Computed values

Calculations on Au₂Cu in P-3m1, trigonal with AM05 yield a density of states within about 0.2 eV of the Fermi level of 0.284 states/eV per atom and a mean Fermi velocity of 11.43 10⁵ m/s. With DFT (PBEsol), we obtain for BaTiNi₂Sb₂ in R3m, rhombohedral (under uniaxial strain of +2% in the [0001] direction) a density of states within about 0.2 eV of the Fermi level of 0.493 states/eV per atom, an energy relative to the unstrained cell of 2.293 meV/atom and a uniaxial stress, positive in tension of 1.462 GPa.